First-principles data

[PBE] titanium niobium aluminum carbide Ti3NbAl2C2 in P3m1: density of states within about 0.4 eV of the Fermi level = 0.359 states/eV per atom
[r2SCAN+rVV10] Br3Cl3Cs2Ti in R3m: formation energy = -2.10 eV per atom